{"compound": "gaseous BCl(NEt2)", "system": "name: chloro(diethylamido)boron", "method": "G0W0@ωB97X-D3(BJ)//ωB97X-D3(BJ)", "remark": "not checked against measurements", "binding energy of the occupied level numbered 13 from the HOMO, degenerate sets counted once [eV]": 15.7, "binding energy of the occupied level numbered 14 from the HOMO, degenerate sets counted once [eV]": 16.6, "binding energy of the occupied level numbered 15 from the HOMO, degenerate sets counted once [eV]": 17.6, "binding energy of the occupied level numbered 16 from the HOMO, degenerate sets counted once [eV]": 20.2, "binding energy of the occupied level numbered 17 from the HOMO, degenerate sets counted once [eV]": 21.2, "binding energy of the occupied level numbered 18 from the HOMO, degenerate sets counted once [eV]": 23.6}
{"compound": "clean copper (100) surface", "system": "ordered monolayer of the carboxylic acid C8H8O2 (R-COOH → RCOO* + ½ H2, R = benzyl), 3.94 molecules per nm², 2 per cell", "method": "optB88-vdW on rev-vdW-DF2 geometries", "remark": "this kind of calculation missed its lab check; such changes were mostly too negative; noisy by about 0.05 eV", "work function shift ΔΦ on coating [eV]": -0.59}
{"compound": "the aqueous cleavage of the Si-O bond of SiF3-OSiH3 (a cluster model of SiO2) by F⁻", "system": "1 further explicit water, etchant at 1 mol/L, associative path", "method": "PBE0-D3(BJ)/SMD//B3LYP-D4", "remark": "this method missed its lab check; with so few waters the separated reactants lie too high, so the etchant seems too reactive", "free energy of the pre-reaction complex with respect to the isolated reactants at 25 °C [kJ/mol]": 27.7, "G(first intermediate, adduct) − G(separated reactants) at 25 °C [kJ/mol]": -46.9, "free energy of the second transition state (Si–F bond formation and hydrogen transfer) with respect to the isolated reactants at 25 °C [kJ/mol]": 21.6, "second-intermediate free energy referenced to the free reactants (adduct, 25 °C) [kJ/mol]": -47.6, "TS3 free energy referenced to the free reactants (H transfer, 25 °C) [kJ/mol]": 5.4, "Gibbs free energy of the third intermediate (adduct) relative to the separated reactants at 25 °C [kJ/mol]": -24.1}
{"compound": "reaction Ru(CH2CHCH2)2(cod)* → Ru(cyclo[CCH2CH2CHCHCH2CH2CH])(CH2CHCH2)2* + H* on Ru(0001) precovered with 10.1 H per nm²", "system": "1.59 nm² cell, cod: 1,5-cyclooctadiene", "method": "r²SCAN+rVV10//rev-vdW-DF2", "remark": "the same calculation in rev-vdW-DF2 missed its lab check on clean surfaces' barriers; the search may have missed a lower arrangement of the layer", "Ea from the adsorbed reactant [eV]": 1.17, "transition-state destabilization relative to the clean surface, both energies referenced to the gas (positive = less stable) [eV]": 0.76}
{"compound": "alpha-alumina", "space_group": "R-3c, No. 167", "system": "H interstitial defect next to Zr substituting for Al, charge -2, spin 1, about C3 symmetry, nucleus: Zr with 1 H at 1.78 Å and 6 O at 2.15 to 2.26 Å, part of the defect and with the most spin", "method": "DD-PBE0 on HSE06 geometries", "remark": "not checked against measurements", "⁹¹Zr quadrupole coupling constant CQ [MHz]": 6.72}
{"compound": "wurtzite gallium nitride", "space_group": "P6_3mc, No. 186", "system": "B substituting for Ga next to As substituting for N, charge +1, spin 1/2, about Cs symmetry, nucleus: N with 4 Ga at 1.93 to 1.96 Å, 3.38 Å from the atom with the most spin, mean of 2 alike", "method": "DD-PBE0 on HSE06 geometries", "isotropic hyperfine parameter A_iso of ¹⁴N [MHz]": 3.88, "¹⁴N anisotropic hyperfine constant b (A∥ = a + 2b) [MHz]": 1.96, "e²Qq/h (¹⁴N) [MHz]": 0.37, "atomic spin population (Voronoi partitioning) [electrons]": 0.037}
{"compound": "zinc-blende indium phosphide", "system": "Bi substituting for In, net spin 1 μB at charge +1 and 0 μB at charge 0", "method": "HSE06", "(+1/0) CTL above the VBM [eV]": 0.75, "(+1/0) CTL below the CBM [eV]": 0.60}
{"compound": "amorphous In-Ga-Zn oxide (In:Ga:Zn = 10:1:1)", "system": "In atom (bonded to 5 O at 2.11 to 2.23 Å), defect-free, quenched sample 7", "method": "r²SCAN", "remark": "such values missed their lab check, which had only other elements; a learned potential made the glass", "¹¹⁵In nuclear quadrupole coupling constant (C_Q) [MHz]": 324, "ηQ": 0.36}
{"compound": "non-crystalline Ga-Zn oxide of metal composition Ga:Zn = 1:1", "system": "Ga atom (bonded to 5 O; 3.98 Å from the defect) at an O vacancy (charge 0; the missing O was bonded to 2 Ga and 1 Zn; nearest metals Ga at 1.2 Å, Ga at 1.6 Å, Zn at 2.1 Å, Zn at 2.8 Å and Ga at 3.2 Å)", "method": "HSE06 on r²SCAN geometries", "remark": "such values missed their lab check; a learned potential made the glass", "⁷¹Ga C_Q [MHz]": -16.9}
{"compound": "interstitial O in loosely packed, low-density amorphous InGaZnO4 (4.75 g/cm³)", "system": "mean over sites", "method": "DD-PBE0 + transition-state theory with r²SCAN prefactors", "remark": "a learned potential made the glass; not checked against measurements; it may sooner change its charge at most sites; a lower hop is often missed", "log₁₀(k/s⁻¹) for lowest-barrier transfer of the O–O bond to a new O pair, q = 0, 100 °C": -10.3, "log₁₀(k/s⁻¹) for lowest-barrier transfer of the O–O bond to a new O pair, q = 0, 250 °C": -3.6, "log₁₀(k/s⁻¹) for lowest-barrier transfer of the O–O bond to a new O pair, q = 0, 400 °C": 0.1}
{"compound": "non-crystalline In–Ga–Zn oxide with [In]:[Ga]:[Zn] = 2:2:1", "system": "O atom (neighbours Ga at 1.84 Å (which has 4 O), Ga at 1.86 Å (4 O), In at 2.27 Å (5 O)), defect-free, quenched sample 6, 1 eV broadening, energy scale calibrated to ZnO's measured peak", "method": "LAK with a full core hole on r²SCAN geometries", "remark": "not checked against measurements; a learned potential made the glass", "O K-edge absorption cross section at the 1st of 4 peaks [Mb]": 1.00, "O K-edge XAS peak cross-section (peak 2 of 4) [Mb]": 0.83, "oxygen K-edge X-ray absorption cross section at peak 3 of 4 [Mb]": 0.56, "cross section at the 4th of 4 maxima in the O K-edge XANES [Mb]": 0.39}
{"compound": "reaction SiH2I2* → SiH2I* + I* on Si-terminated CoSi2(111) precovered with 3.4 acac per nm²", "system": "1.49 nm² cell, acac: acetylacetonate", "method": "harmonic transition-state theory on rev-vdW-DF2", "remark": "this method missed its lab check on clean surfaces' barriers; the surface itself rearranges; the layer rearranges into a lower form than its reference; the layer has a lower arrangement that the search missed; counts from the reactant's rearranged layer; the top may be too high, as its layer is in a higher form than the reactant's; the barrier may be too low, as DFT didn't follow the whole path; a lower path may have been missed", "log10 of the rate constant of the forward reaction in s⁻¹ at 200 °C": 3.8, "log10 of the rate constant of the forward reaction in s⁻¹ at 300 °C": 5.2, "log10 of the rate constant of the forward reaction in s⁻¹ at 400 °C": 6.2}